Ru2CaGeAs (I4mm), biaxially strained by +1% in the (100) plane, cell otherwise fixed | GGA-PBEsol (remark: without LO-TO splitting) | highest-frequency Γ mode without LO–TO splitting 281 1/cm
Cs2GeCl4Br2 (I4/mmm) | r²SCAN | E_f -1.58 eV atom⁻¹
CaGe (Cmcm) | r²SCAN | density 3.801 g cm⁻³ | nearest-neighbor distance averaged over all atoms 2.844 Å | Ca–neighbour distance averaged over the 15 closest atoms 3.515 Å
Zn2AgZr3 (P4/mmm), (001) biaxial strain, ε = +0.8% | PET-MAD-S 1.6 (machine-learned potential) | cell volume per atom 18.9 A^3/atom
ordered In0.75Ga0.25N (I-42m) | HSEsol+SOC | calculated band gap 0.87 eV
RuW3 (Immm) | PET-MAD-S 1.6 (machine-learned potential) | min. optical phonon freq. at Γ (imag. as negative) 118.9 1/cm
GaInSTe2 (Cc), biaxially strained by -1.5% in the (001) plane, cell otherwise fixed | r²SCAN (remark: without LO-TO splitting) | highest-frequency Γ mode without LO–TO splitting 372 1/cm
TePI (P3m1) | r2SCAN+rVV10 | hole effective mass (harmonic mean over directions) 0.424 m_e
TlSbF6 (R-3) | r²SCAN | E_f -2.47 eV atom⁻¹
ordered Cd0.375Zn0.625S0.75Se0.25 (P3m1) | r²SCAN | E_f -0.87 eV atom⁻¹
NaAgCdGeSe4 (I-4) | GGA-PBEsol | G_Hill 9.33 GPa | isotropic Young's modulus in the Voigt–Reuss–Hill (VRH) scheme 25.98 GPa | C11 58.31 GPa | C12 38.95 GPa | C13 36.24 GPa | C33 38.41 GPa
Zn4Si (I4/m) | MACE-MPA-0 (machine-learned potential) (remark: without LO-TO splitting) | highest-frequency Γ mode without LO–TO splitting 149 1/cm